Simulation summary

r²SCANh predicts that CoN16Pt7 (space group R-3) has a calculated bandgap energy of 0.00 eV.